When molybdenum incorporated on the hafnium sublattice in monoclinic hafnium dioxide [#14] (charge -3, spin 1/2, about C1 symmetry, nucleus: O with 2 Hf at 1.99 to 2.08 Å and 1 Mo at 2.21 Å, 2.21 Å from the atom with the most spin) is calculated with HSE06 (remark: this charge is never the stable one), the isotropic ¹⁷O hyperfine coupling a is 3.00 MHz, the axial ¹⁷O hyperfine coupling b (A∥ = a + 2b) is -1.20 MHz, the quadrupole coupling eQVzz/h of ¹⁷O is -1.85 MHz, the field-gradient asymmetry η is 0.58 and the net spin on the atom (in its Voronoi cell) is 0.018 electrons.
When a defect pair of phosphorus incorporated on the silicon sublattice and germanium incorporated on the silicon sublattice in α-quartz silicon dioxide (charge 0, spin 1/2, about C1 symmetry, nucleus: O with 1 Si at 1.60 Å and 1 Ge at 1.78 Å, 1.78 Å from the atom with the most spin, the lower in isotropic coupling's size of 2 such) is calculated with DD-PBE0 on HSE06 geometries (remark: this charge is never the stable one), the isotropic ¹⁷O hyperfine coupling a is -65.0 MHz, the axial ¹⁷O hyperfine coupling b (A∥ = a + 2b) is -7.32 MHz, the quadrupole coupling eQVzz/h of ¹⁷O is -6.20 MHz and the net spin on the atom (in its Voronoi cell) is 0.044 electrons.
We ran HSE06 on lanthanum incorporated on the aluminum sublattice in corundum (aluminium oxide) (charge +1, spin 1/2, about C1 symmetry, nucleus: O with 4 Al at 1.88 to 2.22 Å and 1 O at 2.08 Å, with the most spin) and found that its isotropic ¹⁷O hyperfine coupling a is -60.4 MHz, its axial ¹⁷O hyperfine coupling b (A∥ = a + 2b) is -83.4 MHz, its quadrupole coupling eQVzz/h of ¹⁷O is -8.23 MHz, its field-gradient asymmetry η is 0.40, its net spin on the atom (in its Voronoi cell) is 0.505 electrons and its net s spin on the atom (in its PAW sphere) is 0.011 electrons.